Simulation summary

gas-phase reaction Sc(tBu)3 → ScH(tBu)2 + Me2C=CH2 by PBE0-D3(BJ) (remark: not checked against measurements) -> ΔrH(298 K) 104.6 kJ mol⁻¹, reaction entropy at a temperature of 298 K and a pressure of 1 bar 196 J/(mol K)
amorphous SiO₂ with 4.1 OH per 100 Å² of surface, reaction O-H* + Hf(NMe2)4 → O-Hf(NMe2)3* + HNMe2 (Hf(NMe2)4 = tetrakis(dimethylamido)hafnium) at a full inhibitor layer of trimethoxy(phenyl)silane (bound by SiPh(OMe)3 + H* → SiC8H11O2* + CH4O; 2.1 per nm²), less one molecule per cell,, at a gas pressure of 10 Pa, in a 1.45 nm² simulation cell by transition-state theory on HSE06-D3(BJ)//r²SCAN+rVV10 (remark: not checked against measurements; a higher saddle may lie on the way; an unconfirmed saddle; one patch of a glass that a learned potential made; the reference layer relaxed to a lower form; the slab has a lower form; with estimated vibrations) -> Arrhenius activation energy for reaction from the adsorbed state (250 °C) 0.30 eV, log10 of the surface reaction rate constant relative to the adsorbed state, k in s⁻¹, T = 250 °C 7.9, log10(k_−1/s⁻¹) for the reverse step at 250 °C 0.0, decadic logarithm of the reaction probability per incident molecule at 250 °C -1.3
L10 PtZn in P4/mmm by rev-vdW-DF2 -> ω_max (no LO–TO splitting) 211 cm⁻¹, zero-point vibrational energy 0.025 eV/atom, phonon entropy at 298 K per mole of formula units 77.6 J/(mol K)
HF on the (101) face of fluorinated anatase TiO₂ with 5.2 terminal F and 5.2 bridging F per nm², adsorbed as the whole molecule, 0.86 per square nanometre by ωB97M-V//r²SCAN+rVV10 (remark: not checked against measurements) -> ΔE_ads (negative means binding) -0.22 eV
clean Ge(001)-2×1, reaction NH3(g) → NH2* + H* (dissociative adsorption) at the two atoms of one dimer (bare Ge and bare Ge), 2.56 nm² cell by RPBE//r²SCAN+rVV10 (remark: not checked against measurements) -> E_ads of the unreacted molecule (negative = bound) -0.63 eV, ΔE_rxn from the separated reactants to the product -0.31 eV
reaction Al(C₂H₅)₂* + RhCl₃* → Al(C₂H₅)₂Cl* + RhCl₂* on the Al/Rh-terminated RhAl(110) surface by harmonic transition-state theory on r²SCAN+rVV10//rev-vdW-DF2 (remark: the same calculation in rev-vdW-DF2 missed its lab check on barriers; no saddle, as the path falls straight to the products) -> log10 of the reverse rate constant in s⁻¹ at 300 °C, per site at unit coverages 6.2
alpha-aluminum(III) oxide, Cu substitutional on Al, 1E20 defects/cm3 of charge -2, Cu relaxes away from the ideal site, no phonon scattering by carriers, direction-averaged by r²SCAN + T-matrix and Boltzmann transport (remark: this method missed its lab check on dopants that give free carriers; the defect's scattering is probably a little low; may not be converged in the phonon mesh) -> κL reduction at 300 K 28 %, defect contribution to the thermal resistivity at 300 K 9.9 m K/kW
rutile GeO2 in P42/mnm, Ga on Ge's site by r2SCAN -> unpaired electron number in the q = 0 state 1, unpaired electron number in the q = -1 state 0.0
indium gallium oxide (amorphous, 1 In per 1 Ga), O atom (neighbours In at 2.07 Å (which has 5 O), In at 2.07 Å (6 O), In at 2.08 Å (6 O)), defect-free, melt-quenched sample 2 by LAK ΔSCF on r²SCAN geometries (remark: not checked against measurements; a learned potential made the glass) -> O 1s chemical shift in binding energy, referenced to the average of all O sites in the defect-free film -0.52 eV
Cr/1H-MoTe₂ free-standing monolayer with one Te2 double vacancy, both Te atoms of a column removed (one Cr atom), adatom at its binding site by r²SCAN+rVV10 -> Bader effective charge of Cr, positive for electron loss 0.62 e, local magnetic moment on the Cr atom from Hirshfeld partitioning 4.19 μ_B, total spin moment M_tot 4 μ_B, r_min(Cr–Mo) 2.74 Å
e + BBr₃(THF) → BBr₂(THF) + Br⁻ (dissociative attachment, gas phase), thf: tetrahydrofuran by B2GP-PLYP-D3(BJ)//ωB97X-D3(BJ) (remark: not checked against measurements) -> thermochemical onset at 0 K 0.89 eV
orthorhombic Sb2Se3 in Pnma, Zn on Sb's site, on the 4c site with 6 Se neighbours at a mean 2.95 Å by r²SCAN+rVV10 -> r_min(Zn–Se), charge state q = +1 2.40 Å, distance of the Zn atom from the lattice site, charge +1 0.81 Å, r_min(Zn–Se), charge state q = -1 2.46 Å, distance of the Zn atom from the lattice site, charge -1 0.86 Å
gas-phase reaction e + GeCl₂(NH₃) → GeCl(NH₃) + Cl⁺ + 2e by ωB97M-V//ωB97X-D3(BJ) (remark: not checked against measurements) -> thermochemical onset at 0 K 17.17 eV
wurtzite aluminium nitride, pair made of a N vacancy and a Li substitutional on Al, minimum-energy configuration at every charge state by r2SCAN (remark: not checked against measurements) -> (1−/0) CTL above the VBM 1.53 eV, pressure derivative of the (0/-1) level position above the valence-band maximum -22 meV/GPa, shift per unit pressure of the (0/-1) trap depth measured from the conduction band edge, EC − ET 64 meV/GPa
Si-Si cleavage reaction between F⁻(aq) and the Si(SiH₃)₂(OH)-SiH₃ cluster model of silicon, 2 additional explicit water molecules, 1 M etchant, associative mechanism by r²SCAN-D4/SMD//B3LYP-D4 (remark: this method missed its lab check; in ωB97M-V/SMD it lies below a neighboring minimum, so is no barrier from that side) -> free energy of the H-transfer transition state TS3 relative to the isolated reactants at 25 °C 30.9 kJ mol⁻¹
fcc-Cu(111)/Si/fcc-Cu(111) with an interfacial Si areal density of 7.5 nm⁻², order bottom → top, close-packed rows parallel, leads in twin relation by PBEsol (remark: the same calculation in r2SCAN missed its lab check; an idealized interface; the parted faces rebuild; a lower structure may exist) -> work of separation W_sep at the weakest plane 2.70 J m⁻²
cobalt monosilicide in P2₁3, No. 198, anti-site disordering, long-range order parameter 0.50, where 1 is ordered and 0 random, begun with parallel moments, atoms at rest, averaged over directions by r²SCAN + Kubo-Greenwood on PBEsol geometries (remark: not checked against measurements; the true value may be far higher, owing to localization; the lattice partly rebuilt itself on relaxing; a cell changed shape, which a film might not allow; not fully relaxed; this functional tends to overestimate metals' moments) -> spin-up residual resistivity (spin parallel to the initial moments) 530 μΩ-cm, spin-down residual resistivity (spin antiparallel to the initial moments) 890 μΩ-cm
RuAl in Pm-3m, slip by 1/2[1-11] on (110), under 3% tensile strain along the plane's normal, counting the work against that constant stress by LDA on r²SCAN geometries (remark: not checked against measurements) -> unstable stacking-fault energy, relaxed only along the normal 945 mJ/m², generalised stacking fault energy at complete slip, with relaxation restricted to the normal direction 491 mJ/m²
amorphous InGaZnO4 (cooled at 3 K/ps), Zn atom (bonded to 4 O; to 5 O without the defect; 3.64 Å from the defect) at interstitial H (charge -1; as a hydroxyl; nearest metals Ga at 2.6 Å, Ga at 2.6 Å, Zn at 3.1 Å, Zn at 3.1 Å and Zn at 3.2 Å) by r2SCAN (remark: such values missed their lab check; a learned potential made the glass; metals trap two of the electrons, and in HSE06 such forms are almost never as stable as charge +1; includes a lasting rearrangement of the glass) -> ⁶⁷Zn quadrupolar coupling constant C_Q 33.0 MHz, asymmetry parameter η of the electric field gradient tensor 0.51
electron-induced heterolytic dissociation ZrF₄(OH₂) → ZrF₄⁻ + H₂O⁺ in the gas phase by ωB97M-V//ωB97X-D3(BJ) (remark: not checked against measurements) -> thermochemical onset at 0 K 12.63 eV
gas-phase dissociative ionization e⁻ + Pt(MeCp)Me3 → PtMe3 + MeCp⁺ + 2 e⁻ by r²SCAN-D4//ωB97X-D3(BJ) (remark: not checked against measurements; a ground state's spin is unsure) -> thermochemical onset at 0 K 10.83 eV
aqueous acid–base equilibrium [Sb(H₃SiO₄)(OH)₂(H₂O)] ⇌ H⁺ + [Sb(H₂SiO₄)(OH)₂(H₂O)]⁻, ligand, in any protonation state: silicate by ωB97M-V/SMD//B3LYP-D4 with 12 explicit outer waters plus a DLPNO-CCSD(T) correction found without them (remark: the same calculation in ωB97M-V/SMD missed its lab check; the method's mean absolute error on like measurements is 1.9 log units) -> pK_a at 25 °C 8.2
monoclinic ZrO2(010) between TiN(001) electrodes with 5.5 more O per nm², Ti on Zr's site (3.0 Å into the monoclinic ZrO2(010) from the electrode's outer plane; nearest its centre are Ti at 0.0 Å, O at 1.9 Å and O at 1.9 Å) in a stack by PBEsol on r²SCAN geometries (remark: atoms' shifts narrowly missed their lab check; one small model of the interface) -> defect-induced initial-state ΔEB(Zr 3d) for one atom at a distance of 3.1 Å from the defect center 0.01 eV, defect-induced initial-state ΔEB(Zr 3d) for one atom at a distance of 3.3 Å from the defect center -0.04 eV, defect-induced initial-state ΔEB(Zr 3d) for one atom at a distance of 3.4 Å from the defect center 0.14 eV, defect-induced initial-state ΔEB(N 1s) for one atom at a distance of 3.5 Å from the defect center -0.15 eV, defect-induced initial-state ΔEB(O 1s) for one atom at a distance of 3.5 Å from the defect center 0.02 eV, defect-induced initial-state ΔEB(O 1s) for one atom at a distance of 3.6 Å from the defect center 0.03 eV
HfO₂ in the polar orthorhombic Pca2_1 structure with Al replacing 12.5% and Ce replacing 6.25% of the cations, charge-balanced by vacancies on 3.12% of the O sites, stress-free, Hf₂₆Al₄Ce₂O₆₂ SQS supercell, one configuration by r2SCAN (remark: not checked against measurements) -> calculated band gap (counting any defect levels) 1.8 eV
vacancy of Se in unsupported monolayer SnSe in the puckered phase by r²SCAN+rVV10 -> favoured charge state q for EF in the middle of the gap 0.00 e
cubic perovskite strontium titanium trioxide, Zr substitutional on Ti by r2SCAN (remark: this charge state isn't settled) -> r_min(Zr–O), charge state q = +1 2.04 Å, distance of the Zr atom from the lattice site, charge +1 0.03 Å
monoclinic (P21/c) Hf0.5Zr0.5O2 with La on 6.25% of the cation sites and P on 6.25% of the cation sites, stress-free, one quasi-random Hf14Zr14La2P2O64 cell by HSE06 (remark: not checked against measurements) -> shortest lattice parameter of the pseudocubic cell 5.184 Å, middle pseudocubic lattice parameter 5.231 Å, long-axis lattice parameter of the pseudocubic cell 5.390 Å
monoclinic hafnium(IV) oxide, Mo substitutional on Hf, charge +1, spin 1/2, about C1 symmetry, nucleus: Hf with 7 O at 2.04 to 2.23 Å, 3.41 Å from the atom with the most spin by HSE06 (remark: hardly checked against measurements for such a metal; the isotropic part lacks core polarization) -> ¹⁷⁷Hf Fermi contact hyperfine interaction 23.5 MHz, dipolar ¹⁷⁷Hf hyperfine coupling constant T (A∥ = a_iso + 2T) 1.14 MHz
silicon (110) surface, fully hydrogen-terminated with one H per top Si atom, after adsorbing 4.8 HF per nm², reaction HF(g) → HF(surface, split or whole), 1.25 nm^2 surface supercell by RPBE//r²SCAN+rVV10 (remark: r2SCAN+rVV10 missed its lab check on metals; a rebuilt layer, which a real surface needn't reach) -> mean reaction energy between zero coverage and this coverage -0.83 eV, mean differential reaction energy over the coverage step from 3.2 per nm² to this coverage -1.13 eV
4H-carborundum, Ta interstitial, total magnetic moment 1 μB for q = +4 and 0 μB for q = +3 by HISS (remark: the same atoms are lower as another defect; an unsure charge correction; this method missed its lab check) -> (3+/4+) CTL above the VBM 0.53 eV, (3+/4+) CTL below the CBM 3.15 eV
gaseous Si(SiH3)F3, name: trifluoro(silyl)silane by binary-encounter-Bethe (BEB) theory on Hartree-Fock orbitals with an ωB97M-V threshold (remark: not checked against measurements) -> peak value of the total electron ionisation cross-section Q_ion 8.60 Å², E(σ_max) for electron-impact ionization 90 eV
Zn in place of one Si atom 4.2 Å below the Si-terminated TaSi2(10-12) surface by rev-vdW-DF2 -> Zn height above the topmost atoms of the clean surface -4.11 Å, Zn offset from the lattice site 0.07 Å, closest zinc–silicon contact distance 2.54 Å, closest zinc–tantalum contact distance 2.67 Å, AIM atomic charge q_Zn -0.14 e, largest atomic displacement in the host lattice 0.13 Å